Relaxed structures from a DFT study of the etch step (*O)2(*S)SiF + HF(g) + NH3(g) → (*O)2SiF2 + *SH + NH3(g) (HF breaking the Si-S back bond, with NH3 as the proton's relay; S in place of one of the site's O neighbours) on α-cristobalite SiO2(101) with 4.9 single silanols per nm²

They can include metastable forms, forms that only their symmetry keeps from distorting, and reference structures, such as a clean host or a free molecule. Many lattices were held, and may come from another functional. Learned potentials proposed many of the starting structures, and made any amorphous part.

A slab (2 F, 19 H, 1 N, 62 O, 1 S and 32 Si atoms), relaxed in r2SCAN+rVV10 with the first 40 atoms held:
117
Lattice="12.8567 0 0 -2.0524 12.6918 0 0 0 25" pbc="T T F"
H 7.08 2.814 6
H 3.353 5.987 6
H -0.375 9.16 6
H 8.755 12.333 6
H 1.73 0.184 6.474
H 10.859 3.357 6.474
H 7.132 6.53 6.474
H 3.405 9.703 6.474
O 5.86 1.102 7.332
O 2.133 4.275 7.332
O 11.262 7.448 7.332
O 7.535 10.621 7.332
Si 6.589 2.542 7.355
Si 2.862 5.715 7.355
Si -0.866 8.888 7.355
Si 8.264 12.061 7.355
Si 2.254 0.295 7.843
O 9.267 0.518 7.774
Si 11.383 3.467 7.843
O 5.539 3.691 7.774
Si 7.656 6.64 7.843
O 1.812 6.864 7.774
Si 3.929 9.813 7.843
O 10.941 10.037 7.774
O 0 2.816 7.898
O 9.129 5.989 7.898
O 5.402 9.162 7.898
O 1.675 12.335 7.898
Si 5.232 0.017 8.345
O 2.383 1.84 8.29
Si 1.505 3.19 8.345
O 11.512 5.013 8.29
Si 10.634 6.363 8.345
O 7.785 8.186 8.29
Si 6.907 9.536 8.345
O 4.058 11.358 8.29
O 7.806 2.577 8.414
O 4.078 5.75 8.414
O 0.351 8.923 8.414
O 9.481 12.096 8.414
Si 5.381 4.893 8.846
Si 10.773 11.236 8.844
Si 9.1 1.714 8.857
O 10.408 2.666 8.868
O 6.679 5.854 8.863
Si 1.651 8.065 8.856
O 2.953 9.023 8.865
O -0.775 12.186 8.869
O 5.221 0.632 9.843
O 1.571 3.85 9.816
O 10.708 7.055 9.798
O 6.916 10.188 9.824
O 5.235 4.284 10.332
O 10.498 10.639 10.318
O 8.892 1.136 10.37
O 1.48 7.488 10.357
O 9.262 5.396 11.165
Si 10.056 6.799 11.243
Si 4.542 0.39 11.286
O 0.31 2.141 11.31
Si 0.998 3.599 11.299
O 5.52 8.509 11.266
Si 6.295 9.923 11.285
O 1.691 11.676 11.273
O -0.077 4.758 11.642
O 9.031 7.988 11.601
O 3.578 1.626 11.669
O 5.262 11.12 11.656
Si 9.593 1.413 11.808
Si 5.801 4.511 11.833
Si 11.083 10.789 11.814
O 11.053 0.741 11.851
Si 1.993 7.687 11.885
O -0.334 10.064 11.884
O 7.283 3.896 12.036
O 9.754 2.999 12.076
O 3.464 7.057 12.091
O 5.891 6.082 12.179
O -1.526 12.338 12.2
Si 12.57 1.04 12.337
Si 8.822 4.308 12.282
O 2.095 9.255 12.272
Si 1.142 10.559 12.325
O 5.711 0.364 12.416
O 2.185 3.7 12.394
O 11.22 6.779 12.365
Si 5.01 7.424 12.368
O 7.469 9.957 12.391
Si -0.324 5.914 12.75
Si 3.481 2.808 12.791
O 4.802 3.73 12.823
O 0.954 6.897 12.847
Si 8.782 9.092 12.759
O 10.057 10.084 12.849
Si 4.932 12.165 12.83
S 8.566 0.647 13.514
O 9.043 4.936 13.769
O 1.166 11.153 13.829
O -0.179 1.587 13.854
O 5.181 8.012 13.866
H 9.957 4.921 14.095
F 4.472 11.378 14.144
H 0.468 11.793 14.126
O -0.718 5.23 14.179
H 6.082 8.157 14.184
O 8.433 8.361 14.171
O 3.356 2.209 14.284
H 8.799 7.481 14.316
H 0.451 1.083 14.421
H -0.254 4.422 14.423
H 2.626 1.559 14.487
F 1.852 0.31 15.013
H 2.536 11.997 15.127
H 4.571 0.971 15.28
H 3.26 0.099 15.747
N 4.321 0.085 15.739
H 4.745 0 16.656

A slab (1 F, 15 H, 62 O, 1 S and 32 Si atoms), relaxed in r2SCAN+rVV10 with the first 40 atoms held:
111
Lattice="12.8567 0 0 -2.0524 12.6918 0 0 0 25" pbc="T T F"
H 7.08 2.814 6
H 3.353 5.987 6
H -0.375 9.16 6
H 8.755 12.333 6
H 1.73 0.184 6.474
H 10.859 3.357 6.474
H 7.132 6.53 6.474
H 3.405 9.703 6.474
O 5.86 1.102 7.332
O 2.133 4.275 7.332
O 11.262 7.448 7.332
O 7.535 10.621 7.332
Si 6.589 2.542 7.355
Si 2.862 5.715 7.355
Si -0.866 8.888 7.355
Si 8.264 12.061 7.355
Si 2.254 0.295 7.843
O 9.267 0.518 7.774
Si 11.383 3.467 7.843
O 5.539 3.691 7.774
Si 7.656 6.64 7.843
O 1.812 6.864 7.774
Si 3.929 9.813 7.843
O 10.941 10.037 7.774
O 0 2.816 7.898
O 9.129 5.989 7.898
O 5.402 9.162 7.898
O 1.675 12.335 7.898
Si 5.232 0.017 8.345
O 2.383 1.84 8.29
Si 1.505 3.19 8.345
O 11.512 5.013 8.29
Si 10.634 6.363 8.345
O 7.785 8.186 8.29
Si 6.907 9.536 8.345
O 4.058 11.358 8.29
O 7.806 2.577 8.414
O 4.078 5.75 8.414
O 0.351 8.923 8.414
O 9.481 12.096 8.414
Si 9.094 1.713 8.852
O 10.407 2.66 8.869
Si 5.38 4.891 8.852
O 6.679 5.851 8.863
Si 1.651 8.065 8.853
O 2.954 9.021 8.866
Si 10.779 11.239 8.854
O -0.774 12.193 8.867
O 5.244 0.654 9.825
O 1.571 3.85 9.816
O 10.698 7.043 9.805
O 6.916 10.175 9.829
O 5.221 4.29 10.342
O 8.828 1.13 10.351
O 1.463 7.49 10.352
O 10.572 10.683 10.359
O 9.236 5.395 11.182
Si 10.04 6.793 11.249
O 1.716 11.665 11.21
Si 4.557 0.388 11.254
O 0.282 2.167 11.306
Si 0.997 3.616 11.301
O 5.531 8.479 11.275
Si 6.288 9.905 11.288
O 3.562 1.601 11.62
O -0.067 4.783 11.64
O 9.03 7.998 11.601
O 5.249 11.099 11.645
O 10.999 0.718 11.743
Si 9.536 1.397 11.782
Si 5.763 4.484 11.86
Si 1.983 7.687 11.876
Si 11.085 10.85 11.886
O 7.253 3.884 12.05
O 9.717 2.98 12.055
O 3.448 7.048 12.073
O -0.313 10.187 12.063
O 5.85 6.05 12.235
Si 12.47 1.094 12.3
Si 8.793 4.293 12.287
O 2.102 9.257 12.255
Si 1.218 10.605 12.34
O -1.608 12.403 12.321
O 5.718 0.365 12.384
O 2.178 3.682 12.401
O 11.203 6.775 12.372
Si 4.99 7.41 12.381
O 7.459 9.954 12.396
Si 3.445 2.737 12.782
O 4.763 3.673 12.831
Si -0.332 5.927 12.757
O 0.936 6.925 12.849
Si 8.775 9.094 12.765
Si 4.915 12.145 12.822
O 10.041 10.097 12.864
S 8.562 0.615 13.506
O 12.437 1.797 13.769
O 9.028 4.9 13.779
O 1.373 11.306 13.805
O 5.119 8.028 13.87
H 9.942 4.88 14.102
F 4.426 11.334 14.105
O 3.202 2.046 14.222
O -0.714 5.238 14.184
H 6.006 8.167 14.226
O 8.43 8.367 14.177
H 3.218 1.084 14.262
H 8.818 7.502 14.349
H 2.199 11.127 14.27
H -0.214 4.457 14.447
H 12.338 1.234 14.541
